Relaxed structures from a DFT study of interstitial O near the interface of amorphous Al2O3 on amorphous InGaZnO4

They can include metastable forms and reference structures, such as a clean host or a free molecule. Learned potentials proposed many of the starting structures, and made any amorphous part.

A periodic cell (Al52Ga20In20O159Zn20, charge -2), relaxed in r2SCAN:
271
Lattice="11 0 0 0 11 0 0 0 25.6374" pbc="T T T"
Ga 8.402 4.502 0.157
O 7.527 9.421 0.281
O 0.31 9.979 0.278
In 2.552 3.924 0.5
Zn 6.905 0.229 0.589
O 5.741 7.14 0.616
Zn 3.513 0.581 0.665
In 3.633 7.546 1.029
In 9.417 9.16 1.026
Ga 5.613 5.236 1.065
O 5.637 3.184 1.22
O 1.455 7.814 1.19
O 8.936 2.998 1.276
O 3.776 5.409 1.34
In 0.097 6.255 1.29
Zn 10.842 3.025 1.533
O 9.205 5.484 1.565
O 3.371 9.848 1.585
O 0.279 1.118 1.709
O 2.985 2.177 1.678
Zn 1.498 9.695 1.849
O 0.973 4.448 2.216
O 5.861 0.246 2.384
O 8.828 10.691 2.461
Ga 5.814 2.078 2.579
O 9.626 7.824 2.676
O 6.363 5.536 2.877
Ga 10.392 0.378 3.11
Zn 8.628 3.227 3.122
O 4.295 7.734 3.068
Zn 8.508 6.14 3.178
In 4.343 9.907 3.45
Ga 2.837 2.039 3.466
O 0.492 9.844 3.539
O 0.997 6.737 3.69
O 7.237 2.119 3.757
O 4.609 2.67 3.912
Zn 4.967 4.672 3.956
Ga 1.376 4.881 3.979
Ga 10.802 8.134 4.03
In 7.427 10.926 4.096
O 2.998 0.376 4.184
Zn 2.843 7.153 4.2
In 5.993 7.298 4.277
O 9.426 4.375 4.42
O 1.69 3.028 4.468
O 6.077 9.36 4.465
O 10.208 1.422 4.58
O 3.21 5.236 4.584
O 7.927 6.82 4.979
O 2.947 8.818 5.142
Zn 1.687 10.274 5.071
Ga 5.671 2.408 5.521
Zn 10.861 3.12 5.476
O 8.762 10.058 5.513
O 6.149 4.209 5.559
O 10.678 8.161 5.842
O 6.578 0.888 5.892
O 0.831 4.933 5.898
In 8.23 4.9 6.007
O 5.105 6.839 6.151
In 2.723 3.98 6.367
In 9.81 0.56 6.491
O 4.12 2.288 6.612
In 8.654 8.228 6.585
Zn 0.26 6.523 6.753
O 0.857 10.736 6.771
In 3.862 8.27 6.933
Zn 2.686 0.924 7.141
O 9.692 2.652 7.069
O 1.466 2.503 7.217
O 4.144 10.379 7.312
Zn 5.604 5.37 7.376
O 9.357 6.288 7.383
O 1.733 7.641 7.637
In 6.349 10.806 7.624
O 7.38 4.411 7.849
O 7.034 8.796 7.795
Ga 0.797 9.252 7.885
O 3.956 4.487 8.012
O 8.428 0.399 8.134
In 8.071 2.534 8.536
O 6.055 1.853 8.64
Ga 4.387 2.699 8.55
O 10.107 9.032 8.65
In 0.214 3.046 8.779
Zn 8.511 5.504 9.045
O 4.178 8.306 9.049
O 3.323 1.141 9.14
Ga 3.866 10.201 9.213
O 5.901 6.105 9.268
O 1.938 9.742 9.348
O 10.92 1.121 9.573
Zn 2.24 7.588 9.595
In 6.29 8.137 9.65
O 9.421 3.808 9.672
O 5.697 10.36 9.8
O 1.656 3.891 10.021
In 9.343 10.9 9.983
Zn 1.625 0.502 10.107
O 8.3 7.06 10.238
Ga 9.972 7.892 10.162
Ga 4.675 5.271 10.336
O 4.512 3.408 10.376
O 0.469 6.908 10.396
Zn 6.098 1.225 10.54
O 8.052 1.486 10.588
O 3.192 6.394 10.769
Ga 2.852 2.998 11.187
O 9.744 9.36 11.323
In 1.177 5.305 11.613
O 2.172 1.382 11.695
In 9.198 2.819 11.729
O 3.391 9.343 11.817
O 5.435 5.906 12.011
Zn 7.526 6.266 11.982
Ga 4.229 7.492 11.968
O 5.903 8.464 11.964
O 5.216 1.196 12.225
O 10.958 3.646 12.285
O 8.127 4.519 12.388
Zn 5.008 10.303 12.389
O 2.828 4.223 12.539
O 10.119 1.027 12.764
Ga 0.94 1.241 13.041
Ga 9.801 8.947 13.132
O 8.315 7.742 13.219
Ga 2.297 9.104 13.319
Zn 4.352 4.877 13.429
O 0.55 8.273 13.421
O 3.266 7.335 13.497
O 0.544 5.616 13.639
Ga 5.936 2.014 13.668
O 7.789 2.159 13.739
Ga 6.705 8.427 13.775
O 1.561 10.74 13.911
O 5.879 3.819 13.996
Al 7.757 4.042 14.045
Al 0.071 3.98 14.08
O 6.274 10.187 14.056
O 0.998 2.487 14.339
O 9.498 9.922 14.636
Al 0.639 6.981 14.658
In 9.32 1.057 14.789
O 9.434 3.758 14.841
O 7.483 5.578 15.009
O 3.158 9.229 15.077
O 5.746 7.599 15.21
O 4.148 5.69 15.333
Al 3.671 7.503 15.314
O 5.33 1.438 15.358
O 1.994 6.771 15.719
O 10.217 7.237 15.65
Al 2.002 10.434 15.66
Al 6.204 10.922 15.666
O 3.099 3.403 15.816
Al 5.851 5.684 15.816
O 0.681 4.263 16.036
Al 1.431 2.518 16.08
Al 2.468 5.046 16.067
Al 8.638 6.49 16.059
Al 9.847 8.98 16.136
O 7.839 0.309 16.224
O 2.294 1.01 16.293
Al 4.618 2.75 16.403
O 8.184 8.246 16.352
O 0.506 9.671 16.352
O 10.547 1.856 16.478
Al 9.817 3.55 16.668
O 5.774 4.089 16.752
O 5.545 9.744 16.778
Al 6.52 8.214 16.945
O 8.929 5.12 17.171
O 8.084 2.778 17.258
O 6.671 6.38 17.345
O 3.976 7.661 17.274
Al 7.292 4.296 17.635
O 2.752 10.158 17.645
Al 7.913 1.119 17.802
O 2.525 5.21 17.833
Al 4.213 9.31 17.848
O 4.344 1.93 17.923
O 1.56 2.593 18.033
Al 2.662 1.064 18.141
Al 1.007 9.599 18.067
Al 2.739 6.875 18.314
O 10.33 3.505 18.482
O 1.378 7.952 18.508
O 10.175 9.105 18.492
Al 10.892 1.775 18.635
Al 1.169 4.302 18.643
O 6.521 0.498 18.677
O 6.733 8.478 18.715
O 0.916 0.224 18.794
O 9.333 0.773 18.783
O 0.124 5.746 18.856
Al 9.466 5.043 19.208
Al 7.205 6.769 19.157
Al 10.71 7.442 19.235
O 7.494 4.743 19.329
O 8.954 6.836 19.298
Al 5.164 1.512 19.489
O 4.521 9.345 19.608
Al 9.443 10.248 19.702
O 3.348 0.911 19.868
O 3.448 6.722 19.92
Al 6.397 9.914 19.897
O 1.887 4.241 20.331
O 5.934 6.36 20.332
O 0.461 1.932 20.41
O 6.029 2.791 20.483
O 8.015 10.018 20.625
Al 1 0.214 20.697
Al 4.812 7.745 20.721
Al 6.159 4.612 20.846
O 2.1 9.776 20.827
O 5.557 0.349 20.875
O 9.794 4.705 20.924
O 0.159 7.512 20.942
Al 3.782 10.501 20.933
O 10.502 10.359 21.045
Al 2.951 5.471 21.062
O 6.104 8.784 21.39
Al 1.295 3 21.477
O 4.38 4.581 21.649
Al 0.068 5.838 21.777
Al 1.683 8.205 21.778
Al 6.622 1.579 21.906
O 3.595 8.175 22.014
O 1.823 6.28 22.144
O 8.269 2.33 22.34
O 7.214 4.894 22.324
Al 7.558 9.336 22.335
Al 8.898 4.252 22.404
O 0.988 0.535 22.499
O 2.704 2.47 22.469
O 0.454 3.998 22.63
O 3.829 10.93 22.738
Al 4.151 3.373 22.937
Al 10.629 10.261 22.863
O 9.828 6.022 23.011
O 6.879 10.947 23.006
O 5.592 2.378 23.136
O 9.236 9.129 23.065
Al 2.458 0.88 23.292
O 0.881 8.947 23.271
O 7.322 7.833 23.532
Al 4.119 7.84 23.645
O 5.077 6.415 23.686
Al 6.708 5.848 23.783
Al 5.274 10.798 23.773
Al 9.142 7.399 23.893
Al 8.741 1.831 24.006
O 10.048 0.632 24.24
O 9.332 3.654 24.212
Al 0.134 4.024 24.32
O 5.162 9.136 24.381
O 4.002 3.449 24.69
O 2.777 7.924 24.755
O 8.14 6.171 24.886
O 2.122 0.574 24.951
Al 5.747 2.649 25.048
Al 1.041 8.434 25
O 7.418 1.78 25.14
O 6.527 4.45 25.1
Al 6.52 8.232 25.11
O 5.115 0.808 25.238
O 0.644 2.666 25.328
O 0.971 5.224 25.267
O 10.32 7.714 25.267
Al 0.431 0.818 25.502

A periodic cell (Al52Ga20In20O159Zn20, charge -1, net moment 1 μB), relaxed in r2SCAN:
271
Lattice="11 0 0 0 11 0 0 0 25.6374" pbc="T T T"
O 7.649 9.481 0.192
O 9.9 4.622 0.256
O 0.357 10.015 0.258
In 2.724 4.028 0.399
Ga 8.103 3.851 0.493
Zn 7.031 0.285 0.642
Zn 3.614 0.67 0.631
O 5.739 7.316 0.705
O 6.024 3.277 1.148
In 3.648 7.565 1.054
In 9.467 9.141 1.075
In 0.159 6.187 1.18
O 1.497 7.832 1.158
Zn 10.784 3.104 1.349
O 3.975 5.438 1.347
Ga 5.863 5.528 1.378
O 7.75 5.469 1.378
O 3.39 9.946 1.526
O 3.144 2.309 1.62
O 0.311 1.192 1.655
O 8.945 2.736 1.776
Zn 1.535 9.743 1.847
O 0.86 4.49 2.265
O 5.901 0.358 2.365
O 9.669 7.515 2.515
O 8.804 10.651 2.469
Ga 5.841 2.203 2.57
Ga 10.36 0.449 3.025
Zn 8.33 5.987 3.149
O 4.236 7.853 3.099
O 6.155 5.744 3.265
Ga 2.83 2.11 3.399
O 0.373 9.823 3.449
In 4.288 9.996 3.424
Zn 8.827 2.976 3.648
O 1.022 6.771 3.702
O 7.123 2.17 3.924
O 4.593 2.719 3.895
Ga 1.279 4.915 4.018
Ga 10.725 8.054 3.959
O 2.851 0.411 4.064
In 7.376 10.983 4.139
Zn 4.855 4.721 4.17
Zn 2.821 7.221 4.239
O 9.279 4.674 4.343
O 1.685 3.052 4.443
O 10.104 1.522 4.506
In 5.927 7.463 4.46
O 5.964 9.515 4.537
O 3.104 5.299 4.671
Zn 1.577 10.267 5.008
O 7.883 6.999 5.084
O 2.9 8.896 5.179
Ga 5.698 2.424 5.527
O 8.748 10.096 5.49
Zn 0.098 2.962 5.679
O 6.097 4.236 5.689
O 10.641 8.165 5.768
O 0.762 4.91 5.929
O 6.594 0.917 5.995
In 8.191 5.072 6.042
O 5.001 6.871 6.248
In 2.729 4.045 6.408
In 9.736 0.575 6.503
O 4.097 2.322 6.602
In 8.669 8.3 6.649
Zn 0.237 6.555 6.733
O 0.799 10.774 6.73
In 3.767 8.319 6.985
Zn 2.697 0.933 7.129
O 9.684 2.639 7.053
O 1.447 2.521 7.205
Zn 5.585 5.385 7.434
O 9.378 6.349 7.441
O 4.102 10.414 7.359
O 1.684 7.682 7.64
In 6.303 10.83 7.694
O 7.014 8.838 7.842
O 7.411 4.462 7.883
Ga 0.768 9.307 7.88
O 3.924 4.501 8.073
O 8.399 0.419 8.168
In 8.047 2.561 8.529
Ga 4.362 2.71 8.562
O 10.069 9.048 8.601
O 6.032 1.887 8.662
In 0.212 3.045 8.819
Zn 8.552 5.515 9.078
O 4.134 8.34 9.098
O 3.276 1.179 9.151
O 5.858 6.119 9.298
Ga 3.827 10.232 9.266
O 1.892 9.767 9.351
O 10.893 1.117 9.559
Zn 2.198 7.615 9.613
O 9.425 3.804 9.672
In 6.255 8.146 9.668
O 5.647 10.405 9.857
O 1.678 3.869 10.022
In 9.3 10.932 10.015
Zn 1.585 0.513 10.127
Ga 9.949 7.896 10.113
O 8.278 7.072 10.24
O 4.519 3.398 10.401
Ga 4.636 5.265 10.351
O 0.44 6.906 10.376
Zn 6.06 1.302 10.57
O 8.017 1.519 10.601
O 3.15 6.395 10.778
Ga 2.861 2.968 11.206
O 9.743 9.36 11.285
In 1.192 5.305 11.592
O 2.167 1.358 11.714
In 9.186 2.832 11.729
O 3.371 9.351 11.818
O 5.405 5.91 12.022
Zn 7.496 6.258 11.967
Ga 4.203 7.493 11.969
O 5.88 8.463 11.956
O 5.183 1.214 12.255
O 10.954 3.653 12.256
O 8.101 4.516 12.38
Zn 5.008 10.311 12.358
O 2.829 4.209 12.537
O 10.108 1.04 12.747
Ga 0.927 1.229 13.051
Ga 9.794 8.913 13.079
O 8.296 7.73 13.197
Ga 2.288 9.11 13.323
Zn 4.344 4.865 13.431
O 0.546 8.257 13.392
O 3.25 7.343 13.505
O 0.591 5.591 13.627
Ga 5.922 2.015 13.694
O 7.776 2.159 13.75
Ga 6.689 8.42 13.758
O 1.514 10.722 13.932
O 5.871 3.821 14.022
Al 0.074 3.97 14.046
Al 7.754 4.036 14.041
O 6.258 10.176 14.051
O 1.013 2.496 14.325
Al 0.66 6.965 14.625
O 9.493 9.919 14.563
In 9.31 1.056 14.776
O 9.445 3.775 14.816
O 7.475 5.559 15.01
O 3.12 9.215 15.102
O 5.745 7.582 15.204
O 4.135 5.674 15.333
Al 3.653 7.488 15.318
O 5.329 1.426 15.383
O 10.212 7.216 15.576
O 1.981 6.756 15.727
Al 1.948 10.406 15.677
Al 6.199 10.905 15.664
O 3.083 3.379 15.831
Al 5.84 5.651 15.81
Al 8.652 6.464 16.027
Al 9.833 8.953 16.016
Al 1.412 2.497 16.078
O 0.675 4.247 16.069
Al 2.458 5.029 16.072
O 7.846 0.272 16.211
O 2.244 0.975 16.314
O 8.198 8.225 16.328
O 10.546 1.856 16.44
Al 4.6 2.732 16.42
O 0.451 9.642 16.391
Al 9.839 3.553 16.651
O 5.76 4.069 16.777
O 5.535 9.72 16.773
Al 6.525 8.191 16.907
O 8.095 2.767 17.198
O 8.948 5.117 17.159
O 6.683 6.359 17.338
O 3.973 7.635 17.267
Al 7.316 4.281 17.601
O 2.717 10.121 17.675
Al 7.918 1.119 17.767
O 2.54 5.195 17.838
Al 4.191 9.284 17.826
O 4.282 1.884 17.918
O 1.542 2.567 18.063
Al 0.977 9.556 18.11
Al 2.623 1.017 18.152
Al 2.756 6.855 18.33
O 10.317 3.492 18.502
O 6.5 0.49 18.62
Al 1.186 4.295 18.645
O 1.39 7.916 18.562
O 10.217 9.073 18.627
Al 10.903 1.789 18.686
O 6.794 8.471 18.672
O 0.884 0.204 18.839
O 9.344 0.805 18.758
O 0.135 5.723 18.882
Al 7.237 6.764 19.118
Al 9.492 5.019 19.245
O 7.527 4.664 19.31
O 8.965 6.793 19.343
Al 10.72 7.408 19.31
Al 5.099 1.437 19.447
O 4.578 9.283 19.589
Al 9.504 10.304 19.682
Al 6.412 9.907 19.769
O 3.335 0.8 19.882
O 3.499 6.721 19.925
O 1.929 4.249 20.322
O 5.956 6.322 20.253
O 5.957 2.731 20.392
O 0.482 1.939 20.481
O 8.011 10.157 20.506
Al 1.019 0.209 20.733
Al 6.147 4.559 20.709
Al 4.894 7.716 20.701
O 5.552 0.252 20.835
O 2.056 9.715 20.826
O 9.837 4.691 20.996
O 0.13 7.431 21.034
Al 3.773 10.359 20.974
Al 3.003 5.465 21.052
O 10.469 10.4 21.103
O 6.287 8.678 21.382
Al 1.354 3.037 21.51
O 4.427 4.55 21.606
Al 6.566 1.512 21.753
Al 1.686 8.171 21.779
Al 0.181 5.752 21.902
O 8.23 2.106 22.041
O 3.715 8.331 21.965
Al 8.777 3.859 22.131
O 7.243 4.797 22.14
O 1.964 6.366 22.139
Al 7.626 9.546 22.128
O 2.781 2.41 22.414
O 1.067 0.443 22.535
O 0.732 4.13 22.687
O 3.9 10.898 22.784
Al 4.21 3.321 22.868
Al 10.645 10.241 22.881
O 6.972 0.005 22.962
O 9.107 9.032 22.993
O 5.643 2.303 23.054
Al 2.529 0.873 23.288
O 10.17 5.992 23.343
O 0.803 8.866 23.294
O 5.155 6.459 23.532
Al 6.68 5.67 23.619
Al 4.228 7.906 23.595
O 9.444 3.401 23.702
Al 8.793 1.738 23.776
Al 9.398 7.457 23.835
Al 5.387 10.816 23.767
O 10.049 0.509 24.149
O 7.685 7.076 24.201
O 5.449 9.098 24.224
Al 10.954 4.301 24.318
O 4.156 3.446 24.625
O 2.908 8.09 24.734
O 6.808 4.345 24.763
Al 5.866 2.705 24.93
O 2.177 0.69 24.961
Al 1.131 8.463 25.031
O 7.638 1.891 25.139
O 5.281 0.836 25.228
O 0.561 2.712 25.226
O 1.291 5.282 25.211
Al 6.654 8.195 25.169
O 10.338 7.729 25.334
Al 0.454 0.862 25.441

A periodic cell (Al52Ga20In20O159Zn20, charge -1, net moment 1 μB), relaxed in r2SCAN:
271
Lattice="11 0 0 0 11 0 0 0 25.6374" pbc="T T T"
O 5.321 6.945 0.098
O 0.208 9.894 0.247
Ga 8.26 3.72 0.263
In 2.518 3.893 0.484
Zn 6.934 0.321 0.66
Zn 3.533 0.516 0.653
Ga 5.582 5.249 0.984
O 8.918 5.291 1.019
O 5.843 3.243 1.141
In 10.902 6.109 1.136
In 3.452 7.423 1.085
O 1.333 7.7 1.14
In 9.24 8.97 1.124
O 3.749 5.288 1.442
O 7.215 8.172 1.474
O 3.086 2.179 1.634
O 9.04 2.635 1.588
Zn 10.94 2.875 1.646
O 3.29 9.807 1.578
O 0.388 0.959 1.742
Zn 1.41 9.649 1.811
O 0.863 4.466 2.199
O 5.804 0.292 2.314
Ga 5.757 2.123 2.538
O 8.768 10.576 2.487
O 9.742 7.427 2.574
O 6.356 5.613 2.739
Zn 8.414 5.827 2.862
O 4.324 7.711 3.009
Ga 10.347 0.276 3.078
Ga 2.832 2.026 3.429
In 4.253 9.892 3.438
Zn 8.828 2.876 3.487
O 0.398 9.72 3.506
O 7.125 2.093 3.79
O 1.17 6.734 3.755
O 4.582 2.698 3.869
Zn 4.993 4.727 3.897
Ga 1.361 4.885 3.962
Ga 10.812 7.944 3.98
In 6.101 7.404 4.143
In 7.357 10.926 4.117
O 2.91 0.374 4.167
O 9.299 4.568 4.205
Zn 2.994 7.099 4.318
O 1.629 3.012 4.357
O 10.089 1.467 4.467
O 5.965 9.446 4.509
O 3.227 5.163 4.573
O 7.922 6.932 4.976
Zn 1.61 10.186 5.025
O 2.987 8.848 5.103
Ga 5.731 2.45 5.463
O 6.171 4.264 5.463
O 8.742 10.063 5.476
Zn 0.127 2.957 5.652
O 10.662 8.129 5.776
O 0.843 4.905 5.893
In 8.253 5.022 5.915
O 6.647 0.954 5.954
O 5.079 6.857 6.019
In 2.798 4.046 6.375
In 9.768 0.544 6.456
O 4.17 2.342 6.578
In 8.659 8.241 6.569
Zn 0.292 6.537 6.733
O 0.828 10.752 6.717
In 3.949 8.331 6.891
O 9.747 2.616 7.024
Zn 2.752 0.948 7.085
O 1.508 2.525 7.171
Zn 5.638 5.429 7.304
O 4.162 10.432 7.289
O 9.389 6.307 7.365
O 1.759 7.691 7.591
In 6.369 10.839 7.649
O 7.413 4.428 7.744
O 7.036 8.821 7.79
Ga 0.825 9.296 7.88
O 4.016 4.53 8.008
O 8.451 0.414 8.131
In 8.088 2.555 8.475
Ga 4.43 2.73 8.539
O 10.132 9.053 8.627
O 6.088 1.882 8.654
In 0.252 3.042 8.8
Zn 8.506 5.517 8.993
O 4.206 8.343 9.007
O 3.334 1.187 9.119
O 5.942 6.127 9.222
Ga 3.882 10.242 9.192
O 1.967 9.781 9.333
Zn 2.284 7.608 9.54
O 10.963 1.125 9.579
O 9.42 3.804 9.615
In 6.31 8.159 9.655
O 5.698 10.396 9.795
O 1.725 3.899 9.977
In 9.377 10.903 9.962
Ga 10.003 7.892 10.129
Zn 1.662 0.516 10.151
O 8.333 7.061 10.215
Ga 4.721 5.297 10.312
O 4.559 3.432 10.359
O 0.515 6.926 10.355
Zn 6.124 1.256 10.557
O 8.079 1.47 10.581
O 3.231 6.429 10.738
Ga 2.904 3.005 11.171
O 9.786 9.361 11.301
In 1.26 5.347 11.57
O 2.2 1.411 11.73
In 9.195 2.821 11.695
O 3.391 9.364 11.847
O 5.91 8.494 11.941
O 5.467 5.931 11.986
Zn 7.548 6.264 11.962
Ga 4.244 7.516 11.971
O 10.971 3.69 12.146
O 5.241 1.228 12.241
O 8.158 4.521 12.389
Zn 5.009 10.333 12.4
O 2.877 4.254 12.496
O 10.166 1.121 12.816
Ga 0.994 1.282 13.113
Ga 9.819 8.915 13.099
O 8.312 7.74 13.191
Ga 2.305 9.116 13.349
Zn 4.363 4.923 13.441
O 0.573 8.254 13.418
O 3.301 7.328 13.51
O 0.616 5.584 13.636
Ga 5.939 2.048 13.699
O 7.799 2.187 13.786
Ga 6.706 8.429 13.765
Al 0.027 3.975 13.898
O 5.891 3.855 13.993
O 1.551 10.753 13.96
Al 7.78 4.06 14.053
O 6.263 10.188 14.051
O 1.055 2.624 14.347
O 9.51 9.913 14.585
Al 0.671 6.953 14.652
In 9.314 1.048 14.806
O 9.501 3.841 14.824
O 7.487 5.573 15.026
O 3.134 9.215 15.106
O 5.759 7.602 15.213
Al 3.676 7.497 15.345
O 5.327 1.448 15.382
O 4.162 5.691 15.373
O 10.218 7.208 15.596
O 2.003 6.757 15.734
Al 1.984 10.418 15.72
Al 6.192 10.919 15.663
Al 5.861 5.666 15.844
O 3.094 3.416 15.895
Al 1.423 2.536 16.124
Al 8.654 6.469 16.065
Al 9.851 8.95 16.052
O 7.838 0.267 16.217
Al 2.507 5.071 16.175
O 2.261 1.009 16.322
O 10.56 1.869 16.418
O 0.724 4.271 16.388
O 8.207 8.231 16.354
O 0.479 9.63 16.398
Al 4.601 2.73 16.461
Al 9.864 3.565 16.674
O 5.772 4.068 16.785
O 5.536 9.741 16.772
Al 6.526 8.218 16.934
O 8.098 2.748 17.187
O 8.926 5.105 17.183
O 4.001 7.663 17.329
O 6.671 6.385 17.361
Al 7.316 4.246 17.627
O 2.723 10.134 17.654
Al 7.899 1.109 17.779
O 2.617 5.251 17.944
Al 4.218 9.326 17.872
O 4.288 1.889 17.965
O 1.54 2.539 18.122
Al 1 9.536 18.122
Al 2.623 1.024 18.191
O 10.277 3.461 18.527
Al 1.136 4.319 18.524
Al 2.854 6.897 18.479
O 1.424 7.905 18.611
O 10.212 9.048 18.592
O 6.488 0.515 18.653
O 9.335 0.762 18.742
Al 10.887 1.77 18.702
O 6.776 8.501 18.702
O 0.879 0.181 18.839
O 0.084 5.723 18.849
Al 7.204 6.799 19.137
Al 9.449 5.005 19.241
O 7.504 4.648 19.328
O 8.935 6.798 19.348
Al 10.706 7.394 19.291
Al 5.1 1.437 19.51
O 4.568 9.438 19.597
Al 9.461 10.256 19.664
Al 6.347 9.914 19.822
O 3.319 0.827 19.945
O 3.521 6.749 20.121
O 1.812 4.252 20.328
O 6.008 6.315 20.341
O 5.974 2.768 20.445
O 0.41 1.877 20.489
O 7.977 10.141 20.522
Al 0.969 0.165 20.729
Al 6.187 4.561 20.761
O 2 9.694 20.807
O 5.606 0.331 20.922
O 9.773 4.69 20.973
O 0.113 7.424 21.019
Al 3.724 10.314 20.989
Al 2.912 5.418 21.083
O 10.419 10.36 21.092
Al 4.961 7.48 21.227
Al 1.267 3.001 21.46
O 6.222 8.75 21.506
O 4.349 4.505 21.616
Al 6.586 1.64 21.804
Al 1.661 8.153 21.798
Al 0.055 5.763 21.855
O 3.598 8.444 22.084
O 8.24 2.341 22.226
O 1.844 6.274 22.208
Al 7.599 9.617 22.166
O 7.168 4.854 22.302
Al 8.84 4.195 22.406
O 1.008 0.398 22.54
O 2.643 2.429 22.498
O 0.458 3.985 22.655
O 3.884 10.95 22.79
Al 4.108 3.313 22.882
Al 10.592 10.211 22.873
O 7.024 0.12 23.048
O 5.097 6.672 22.98
O 9.06 9.05 22.992
O 5.585 2.376 23.112
O 9.755 5.931 23.115
Al 2.459 0.826 23.309
O 0.732 8.827 23.286
Al 6.508 5.841 23.651
Al 4.152 8 23.723
Al 8.655 1.669 23.828
Al 9.221 7.447 23.794
Al 5.364 10.846 23.776
O 9.989 0.535 24.16
O 9.3 3.517 24.182
O 7.52 7.189 24.244
Al 0.073 3.914 24.333
O 5.356 9.167 24.384
O 4.027 3.53 24.649
O 2.764 7.992 24.766
O 2.111 0.525 24.972
Al 5.696 2.695 24.972
O 6.581 4.595 24.983
Al 0.975 8.387 25.023
O 7.48 1.996 25.15
O 5.172 0.87 25.233
O 0.974 5.13 25.215
O 10.212 7.641 25.257
O 0.567 2.566 25.361
Al 6.567 8.228 25.415
Al 0.397 0.715 25.499
O 7.668 9.727 25.548
